First-principles data

When a (110) film of PbSe (about 9 Å thick, with Sn for the outermost Pb) is calculated with LDA, the ionization energy is 5.13 eV.
When Pb3Se2Te(110) [I4/mmm, No. 139] (film thickness 6.2 Å) is calculated with PBEsol, the ionization energy is 4.35 eV.
We ran PW91 on a free-standing 2D crystal of MoS2 and found that its ionization energy is 6.02 eV.
When the (110) surface of tetragonal zircon BiVO4 [I41/amd] (7.8 Å film) is calculated with PBE, the ionization energy is 7.49 eV.
When the (100) surface of Ga3As2P [I-4m2] (8.0 Å film) is calculated with PBEsol, the ionization energy is 5.07 eV.
We ran PBEsol on the (10-10) surface of Mg2ZnO3 [P-3m1] (10.4 Å film) and found that its ionization energy is 3.97 eV.
We ran PBEsol on a free-standing 2D crystal of HfSSe (remark: doubtful) and found that its ionization energy is 5.86 eV.
When alpha-LiGaO2(11-20) [R-3m, No. 166] (film thickness 7.3 Å) is calculated with WC, the ionization energy is 5.85 eV.
When PbCdTe2(10-10) [R-3m, No. 166] (film thickness 7.8 Å) is calculated with LDA, the ionization energy is 5.14 eV.
When SnGe(10-10) [P63mc, No. 186] (hydrogen-terminated film, 3.7 Å thick) is calculated with r²SCAN, the ionization energy is 4.97 eV.
We ran HSE06 on a free-standing 2D crystal of Mg4CaZnCl12 and found that its ionization energy is 9.07 eV.
When In3Al2P5(100) [I-4m2, No. 119] (film thickness 4.0 Å) is calculated with PBEsol, the ionization energy is 5.44 eV.
We ran PBE on a sheet of PdPt2SeS5 (remark: doubtful) and found that its ionization energy is 6.27 eV.
When the (010) surface of PbSO3 [P21/m] (5.3 Å film) is calculated with PBEsol, the ionization energy is 6.17 eV.
We ran PBE+D3(BJ) on a free-standing 2D crystal of Janus SnSSe (3-layer slab) (remark: doubtful) and found that its ionization energy is 5.67 eV.
When GaAlS3(010) [C2/m, No. 12] (film thickness 7.2 Å) is calculated with HSE06@PBE, the ionization energy is 6.00 eV.